Simulation summary

Q: What does PBEsol give for BaClBr [P4/nmm]?
A: The highest phonon frequency at q = 0 for the cell used in the calculation is 166.4 1/cm.

Task: estimate the r2SCAN+rVV10 result for ordered WSeS$_{0.5}$Te$_{0.5}$ [Cm].
Answer: highest phonon frequency at q = 0 for the cell used in the calculation 404.2 1/cm and formation energy referenced to the Imm2 phases of W$_{2}$S$_{3}$Te and W$_{2}$Se$_{3}$Te 8.111 meV/atom

Q: What does HSE06 give for Cs3Ga3SbAs2H3 [R3]?
A: The highest phonon frequency at q = 0 for the cell used in the calculation is 1631 1/cm and the formation energy referenced to the P3m1 phases of CsGaSbH and CsGaAsH is 1.847 meV/atom.

Task: estimate the r2SCAN result for ordered Sr$_{0.5}$Ca$_{0.5}$ZnTeO$_{5}$ [C2].
Answer: highest phonon frequency at q = 0 for the cell used in the calculation 795.7 1/cm

Task: estimate the PBEsol result for K4Rb2Au4BrCl [I-4m2].
Answer: highest phonon frequency at q = 0 for the cell used in the calculation 144.0 1/cm and formation energy referenced to the I4/mmm phases of Rb$_{6}$Au$_{4}$BrCl and K$_{6}$Au$_{4}$BrCl 1.333 meV/atom

Task: estimate the PET-OMAD-S (machine-learned potential) result for MoPt$_{5}$ [P2/m].
Answer: highest phonon frequency at q = 0 for the cell used in the calculation 207.2 1/cm

Task: estimate the PET-MAD-S 1.6 (machine-learned potential) result for TiAuGa$_{2}$ [P4/mmm].
Answer: highest phonon frequency at q = 0 for the cell used in the calculation 252.1 1/cm

Task: estimate the PBEsol result for CuAuHgSiSe$_{4}$ [I$\bar{4}$].
Answer: highest phonon frequency at q = 0 for the cell used in the calculation 381.3 1/cm, Hill shear modulus 18.68 GPa, polycrystalline Young's modulus (Hill) 51.24 GPa, Poisson's ratio (Hill) 0.371, v$_{L}$ (polycrystal) 3.615 km s⁻¹ and polycrystalline shear wave velocity 1.635 km s⁻¹

Q: What does HSE06 give for ordered Cs$_{0.5}$K$_{0.5}$AuSe [Amm2]?
A: The highest phonon frequency at q = 0 for the cell used in the calculation is 230.9 1/cm.

Q: What does PBEsol give for ordered Mg$_{0.25}$Cd$_{0.5}$Hg$_{0.25}$Te [P$\bar{4}$2m]?
A: The highest phonon frequency at q = 0 for the cell used in the calculation is 245.7 1/cm and the formation energy referenced to the P$\bar{4}$3m phases of MgCd$_{3}$Te$_{4}$ and MgHg$_{3}$Te$_{4}$ is 1.517 meV/atom.

Q: What does r2SCAN give for Sn$_{6}$S$_{3}$TeSe$_{2}$ [Cm]?
A: The highest phonon frequency at q = 0 for the cell used in the calculation is 192.2 1/cm.

Task: estimate the r2SCAN result for calcium zinc oxysulfide [P6$_{3}$mc].
Answer: highest phonon frequency at q = 0 for the cell used in the calculation 620.2 1/cm

Task: estimate the r2SCAN result for Cu$_{4}$In$_{3}$AuSn$_{4}$ [I$\bar{4}$2m].
Answer: highest phonon frequency at q = 0 for the cell used in the calculation 186.6 1/cm

Q: What does r2SCAN give for SrCa$_{2}$Se$_{3}$ [Immm]?
A: The highest phonon frequency at q = 0 for the cell used in the calculation is 230.4 1/cm.

Task: estimate the SevenNet-0 (machine-learned potential) result for dicobalt boride [I4/mcm].
Answer: highest phonon frequency at q = 0 for the cell used in the calculation 540.3 1/cm

Task: estimate the SevenNet-0 (machine-learned potential) result for W$_{2}$AlC [Cm].
Answer: highest phonon frequency at q = 0 for the cell used in the calculation 624.5 1/cm

Task: estimate the PBEsol result for ordered Mg$_{0.5}$Cd$_{0.5}$Se [Pmmn].
Answer: highest phonon frequency at q = 0 for the cell used in the calculation 221.9 1/cm

Task: estimate the r2SCAN+D3(BJ)-ATM result for ordered Al$_{0.5}$Ga$_{0.5}$O [Cc].
Answer: highest phonon frequency at q = 0 for the cell used in the calculation 768.8 1/cm and formation energy referenced to the Imm2 phases of GaO and AlO -54.95 meV/atom

Q: What does PBEsol give for ordered In$_{0.6}$Al$_{0.4}$As$_{0.6}$P$_{0.4}$ [Cm]?
A: The highest phonon frequency at q = 0 for the cell used in the calculation is 412.0 1/cm.

Task: estimate the HSE06 result for Ga$_{2}$SnS [I$\bar{4}$2d].
Answer: highest phonon frequency at q = 0 for the cell used in the calculation 258.7 1/cm

Task: estimate the r2SCAN result for wurtzite gallium monoarsenide [P6$_{3}$mc].
Answer: highest phonon frequency at q = 0 for the cell used in the calculation 267.1 1/cm

Q: What does r2SCAN give for SnSi3Ge3C [Cm]?
A: The highest phonon frequency at q = 0 for the cell used in the calculation is 625.5 1/cm and the formation energy referenced to the Cm phases of SnSi$_{6}$C and SnGe$_{6}$C is 27.46 meV/atom.

Task: estimate the HSE06 result for LiAuF$_{2}$ [R$\bar{3}$m].
Answer: highest phonon frequency at q = 0 for the cell used in the calculation 503.8 1/cm

Task: estimate the PBEsol result for MgZn$_{2}$SeTe$_{2}$ [Imm2].
Answer: highest phonon frequency at q = 0 for the cell used in the calculation 279.6 1/cm